DFT results

Q: What does PBEsol (partly with r2SCAN force constants) + T-matrix and Boltzmann transport give for Ce incorporated on the Zn sublattice in ZnInGaO4 (IGZO) [R3m, No. 160] (ordered model, charge +2, no free-carrier scattering, 1e20 defects/cm³) (remark: the same calculation in r2SCAN missed its lab check on dopants that give free carriers; the real, disordered material conducts heat much less well)?
A: The avg. phonon-defect scattering rate (ΔM only, f = 0.5 THz) is 0.0080 ns⁻¹, the avg. phonon-defect scattering rate (ΔM only, f = 1 THz) is 0.16 ns⁻¹, the avg. phonon-defect scattering rate (ΔM only, f = 1.5 THz) is 1.3 ns⁻¹, the avg. phonon-defect scattering rate (ΔM only, f = 2 THz) is 11 ns⁻¹, the avg. phonon-defect scattering rate (ΔM only, f = 3 THz) is 47 ns⁻¹ and the avg. phonon-defect scattering rate (ΔM only, f = 4 THz) is 32 ns⁻¹.

Q: What does HSE06 (partly with r2SCAN force constants) + T-matrix and Boltzmann transport give for Mg on Hf's site in monoclinic HfO2 [P21/c] (charge +1, 1 unpaired electron, no free-carrier scattering, 1e20 defects/cm³) (remark: the same calculation in r2SCAN missed its lab check on dopants that give free carriers; leaves out scattering by the defect's spin or reorientation; the host's anharmonic force constants fit less well than usual)?
A: The avg. phonon-defect scattering rate (ΔM only, f = 1.5 THz) is 0.73 ns⁻¹, the avg. phonon-defect scattering rate (ΔM only, f = 2 THz) is 2.2 ns⁻¹, the avg. phonon-defect scattering rate (ΔM only, f = 3 THz) is 13 ns⁻¹, the avg. phonon-defect scattering rate (ΔM only, f = 4 THz) is 37 ns⁻¹, the avg. phonon-defect scattering rate (ΔM only, f = 6 THz) is 51 ns⁻¹ and the avg. phonon-defect scattering rate (ΔM only, f = 8 THz) is 19 ns⁻¹.

Task: estimate the PBEsol (partly with r2SCAN force constants) + T-matrix and Boltzmann transport result for Rh incorporated on the Ga sublattice in β-gallium sesquioxide [C2/m, No. 12] (octahedral Ga site, neutral, 1e20 defects/cm³) (remark: the same calculation in r2SCAN missed its lab check).
Answer: avg. phonon-defect scattering rate (ΔM only, f = 1.5 THz) 0.13 ns⁻¹, avg. phonon-defect scattering rate (ΔM only, f = 2 THz) 0.58 ns⁻¹, avg. phonon-defect scattering rate (ΔM only, f = 3 THz) 5.0 ns⁻¹, avg. phonon-defect scattering rate (ΔM only, f = 4 THz) 14 ns⁻¹ and avg. phonon-defect scattering rate (ΔM only, f = 6 THz) 7.0 ns⁻¹

Q: What does PBEsol (partly with r2SCAN force constants) + T-matrix and Boltzmann transport give for Ca incorporated on the C sublattice in 3C-carborundum [F-43m, No. 216] (charge +2, Ca relaxed off the site, no free-carrier scattering, 1e20 defects/cm³) (remark: the same calculation in r2SCAN missed its lab check on dopants that give free carriers; from a small supercell, whose images affect the defect strongly)?
A: The avg. phonon-defect scattering rate (ΔM only, f = 2 THz) is 0.080 ns⁻¹, the avg. phonon-defect scattering rate (ΔM only, f = 3 THz) is 0.47 ns⁻¹, the avg. phonon-defect scattering rate (ΔM only, f = 4 THz) is 1.9 ns⁻¹, the avg. phonon-defect scattering rate (ΔM only, f = 6 THz) is 20 ns⁻¹, the avg. phonon-defect scattering rate (ΔM only, f = 8 THz) is 62 ns⁻¹ and the avg. phonon-defect scattering rate (ΔM only, f = 12 THz) is 27 ns⁻¹.